First-principles data

1. 4H-silicon carbide, niobium substituting for silicon (Nb<sub>Si</sub>), neutral defect with 1 unpaired electron, at the Si k site of the 4H polytype: HSE06 (remark: rough, as its electronic state depends on the k-points; the force constants are rough) on-site force constant of Nb (softest direction) 16.5 eV/Å², on-site force constant of Nb (intermediate direction) 19.0 eV/Å², on-site force constant of Nb (stiffest direction) 34.0 eV/Å²